A (110) slab of Ag$_{2}$ZrHf (thickness t ≈ 7 Å) was studied in HISS, where its workfunction equals 4.3 eV.
The (110) surface plane of orthorhombic MoW$_{2}$Nb$_{2}$ (Fmm2, No. 42) (5.2 Å thick) was studied in HISS, where its workfunction equals 4.0 eV.
Within vdW-DF2, the (010) surface plane of orthorhombic GaZnBa (Pnma, No. 62) (7.3 Å thick) is found to have a workfunction of 3.2 eV.
Within DFT-HSE06, the (100) surface plane of tetragonal CoCuLaP$_{2}$ (I-4m2, No. 119) (5.9 Å thick) (remark: doubtful) is found to have a workfunction of 3.8 eV.
Within DFT-r2SCAN, the (001) surface plane of tetragonal Ni$_{4}$S (P-42$_{1}$c, No. 114) (10.0 Å thick) is found to have a workfunction of 4.4 eV.
Within mTASK, the (101) surface of Ti4CoSn (P4/mcc) (8.0 Å film) is found to have a workfunction of 3.3 eV.
The (110) surface of FeRhPd (P4/nmm) (3.8 Å film) was studied in BLYP, where its workfunction equals 4.3 eV.
Within SG4, the (101) surface of Sc5PdGa4 (P4/mmm) (13.0 Å film) is found to have a workfunction of 3.5 eV.
A sheet of TaMoSe4 (Pmma) (2 layers) was studied in r2SCAN+rVV10+SOC, where its workfunction equals 5.6 eV.
Within MS-PBEl, the (110) surface of NbW3 (Fm-3m) (6.7 Å film) is found to have a workfunction of 4.7 eV.
The (010) surface plane of orthorhombic CuSc$_{3}$ (Immm, No. 71) (9.5 Å thick) was studied in r2SCAN+D3(BJ), where its workfunction equals 3.4 eV.
The (001) surface of Mg2YNi (Cmcm) (12.3 Å film) was studied in DFT-r2SCAN, where its workfunction equals 3.3 eV.